First-principles data

| Compound | expt. | Functional | Remark | Result |
|---|---|---|---|---|
| CuZn(110) in contact with TaN-terminated TaN(10−11) (tungsten carbide structure) | - | r²SCAN+rVV10 | - | work of separation (WoS) 2.37 J/m2; work of adhesion (limited to the metal's work of cohesion) 2.37 J/m2; angle of contact 62 degrees; equilibrium interfacial distance d_0 2.22 angstrom |
| amorphous ZrₓSi₁₋ₓO₂ (x = 0.9)–GaN interface | - | r²SCAN with hybrid band edges | a learned potential made the glass; this method failed a lab check: barrier for electrons | conduction band offset E_c(Zr₀.₉Si₀.₁O₂) − E_c(GaN) 1.383 eV |
| Ag on Si(001) | Ag on Si: Schottky barrier for electrons 0.78 eV (single crystal, (111) face, n-type, cleaved surface, C-V), Schottky barrier for holes 0.54 eV (300 K, p-type) | r²SCAN with HSE06 band edges | - | n-type SBH 0.67 eV; p-type SBH 0.45 eV |
| Pmc2₁ InGaN₂(010) [wurtzite (10-10)]/R-3 MgPSe₃(0001) heterojunction | - | r²SCAN+rVV10 with HSE06 band edges | - | valence band offset E_v(InGaN₂) − E_v(MgPSe₃) 0.91 eV; conduction band offset E_c(InGaN₂) − E_c(MgPSe₃) -0.49 eV |
| Pb(111) in contact with Nb₂O₅(111) (B-type pentoxide type) | - | r²SCAN+rVV10 | - | equilibrium interfacial distance d_0 2.41 angstrom |
| AuGa–3C-SiC(100) interface | - | DFT (r2SCAN) | - | interfacial energy γ 1.43 J/m2 |
| AlN/In0.3125Al0.6875N on GaN(0001) | - | HSE06 + spin-orbit coupling | - | conduction band offset E_c(In₀.₃₁₂₅Al₀.₆₈₇₅N) − E_c(AlN) -1.616 eV; calculated band gap of AlN 5.080 eV; calculated band gap of In₀.₃₁₂₅Al₀.₆₈₇₅N 2.908 eV |
| P6₃/mmc MoSe₂(0001)/P2₁/c Ba₃As₁₄(011) heterojunction | - | r²SCAN+rVV10 with HSE06 band edges | - | valence band offset E_v(MoSe₂) − E_v(Ba₃As₁₄) -0.07 eV; conduction band offset E_c(MoSe₂) − E_c(Ba₃As₁₄) -0.43 eV |
| 1L-SnS₂/1L-MoₓW₁₋ₓS₂ (x = 0.75) | - | HSE06 with r²SCAN's spin-orbit shift | - | calculated band gap of Mo₀.₇₅W₀.₂₅S₂ 2.064 eV; calculated band gap of SnS₂ 2.457 eV |
| La₃In–Ge(111) interface | - | DFT (r2SCAN) | - | interfacial energy γ -1.99 J/m2 |
| P-3m1 HfS₂(0001) contacted by Im-3m Li(111) | - | r²SCAN+rVV10 with HSE06 band edges | this method failed a lab check: a barrier's change between two metals on one substrate | n-type SBH 0.21 eV; p-type SBH 1.63 eV |
| P4/nmm ZrSiSe(001) on C2/c MgGeO3(110) | - | r²SCAN+rVV10 with HSE06 band edges | this method failed a lab check: a barrier's change between two metals on one substrate | n-type SBH 1.24 eV; p-type SBH 3.35 eV |